[ωB97X-D3(BJ)] gaseous In(NH2)(NHtBu)2, name: amidobis(tert-butylamido)indium: shortest center-to-ligand In-N distance = 2.013 Å, longest In–N distance from the central atom to a ligand = 2.028 Å, N-In-N bond angle (min.) = 113 degrees, largest angle subtended at In by two N atoms = 124 degrees